{"compound": "wurtzite aluminium nitride", "system": "C_Al, charge +2, spin 1/2, about Cs symmetry, nucleus: Al with 4 N at 1.87 to 1.90 Å, 1.9 Å from the atom with the most spin", "method": "hybrid DFT (HSE06)", "remark": "the isotropic part lacks core polarization", "smallest-magnitude principal component of A(²⁷Al) [MHz]": -22.0, "intermediate-magnitude principal component of A(²⁷Al) [MHz]": -25.9, "largest-magnitude principal component of A(²⁷Al) [MHz]": -26.7}
{"compound": "sapphire (aluminum(III) oxide)", "system": "F_O–V_O, charge 0, spin 1/2, about C1 symmetry, nucleus: Al with 5 O at 1.88 to 2.01 Å, 2.71 Å from the atom with the most spin", "method": "hybrid DFT (HSE06)", "remark": "the isotropic part lacks core polarization", "smallest-magnitude principal component of A(²⁷Al) [MHz]": 458, "intermediate-magnitude principal component of A(²⁷Al) [MHz]": 458, "largest-magnitude principal component of A(²⁷Al) [MHz]": 512}